Calculations on trigonal As1 Ca1 I1 Zn1 [P3m1] with PBE+D3(BJ) yield a softest optical mode frequency at q = 0 (negative if unstable) of -28.29 cm⁻¹. Calculations on monoclinic Ge1 Si4 Sn3 [Cm] with PBEsol yield an average volume per atom of 25 Å³ per atom. With PBE, we obtain for orthorhombic Si3 Sn1 [Pmma] a near-Fermi-level density of states (DOS, window half-width ≈ 0.2 eV) of 0.150 states/eV per atom. Calculations on monoclinic Ge1 O6 Si2 [C2] (uniaxial [100] strain of -1.2%) with HSE06 yield a computed direct band gap of 6.722 eV. Calculations on monoclinic Br4 Si1 [P21/c] (uniaxial [001] strain of -1.5%) with HSE06 yield a computed band gap E_g of 5.3 eV. Calculations on cubic Cl6 K2 Mo1 [Fm-3m] with HSEsol yield a maximum spin magnetic moment on a single atom of 1.766 μ_B. With PBEsol, we obtain for orthorhombic O8 Si1 Ti1 Zr2 [Cmm2] a mass density of 4.935 g/cm3, a mean nearest-neighbour distance of 1.894 angstrom, a lattice parameter a of 6.496 angstrom, a cell length b of 6.558 angstrom, a c-axis length of 6.104 angstrom and a Zr-site bond length averaged over the 6 nearest neighbours of 2.085 angstrom. Calculations on tetragonal Al1 H4 Tl1 [I4/mcm] with r²SCAN yield an average volume per atom of 12 Å³ per atom. With PBEsol, we obtain for trigonal Al1 In1 P1 Sb1 [P3m1] a bulk elastic modulus of 59 GPa. With PBE, we obtain for orthorhombic Co1 Ni3 Si8 [Pmmm] (under biaxial strain of -2% in the (001) plane) a maximum distance from Co to its first-shell neighbors of 2.313 angstrom and a strain perpendicular to the (001) plane of 1.644 %. Calculations on baddeleyite-type TiO2 [P21/c] (+3% biaxial strain in the (100) plane, other dimensions held) with HSE06 (remark: doubtful: it includes the strain energy of another functional's geometry) yield an E(ε) − E(0) of 14.05 meV/atom. Calculations on orthorhombic Al2 Ti1 [Cmmm] (uniaxial [100] strain of +1.2%) with PBE yield a near-Fermi-level density of states (DOS, window half-width ≈ 0.2 eV) of 0.460 states/eV per atom, an E(ε) − E(0) of 1.174 meV/atom and a stress along the uniaxial loading direction (positive for tension) of 1.991 GPa. With revPBE, we obtain for trigonal Pd1 Pt1 Te2 [P-3m1] (pressure: 3 GPa) an average volume per atom of 22 Å³ per atom. With r²SCAN, we obtain for trigonal Co2 Ir1 [P-3m1] (remark: not the ground state) a near-Fermi-level density of states (DOS, window half-width ≈ 0.2 eV) of 1.011 states/eV per atom, a mean Fermi velocity ⟨v_F⟩ of 3.720 10⁵ m/s, an electron spin polarization in an energy window around E_F of -57.70 % and a maximum spin magnetic moment on a single atom of 2.027 μ_B. With PET-MAD-S 1.6 (machine-learned potential), we obtain for trigonal Mo1 N2 Nb1 [P-3m1] (under biaxial strain of -1.5% in the (0001) plane) an E(ε) − E(0) of 8.570 meV/atom and a mean biaxial stress (tension positive) of -8.796 GPa. Calculations on fluorite-type NiSi2 with LDA yield a single-crystal elastic constant C44 of 78.88 GPa.